Simulation summary

We ran r²SCAN on LaGe5 (Immm) and found that its plasma energy (a) is 6.9 eV, its plasma energy (b) is 4.6 eV and its plasma energy (c) is 6.9 eV.

When Li8Pb3 (R-3m) is calculated with PBEsol with spin–orbit coupling, the plasma energy (a) is 4.2 eV and the plasma energy (c) is 2.7 eV.